Computed values

NaGaS2 (P-6m2) by LDA => E_f -0.41 eV per atom
Ru₂Co (No. 189) by GGA-PBEsol => E_f 0.09 eV per atom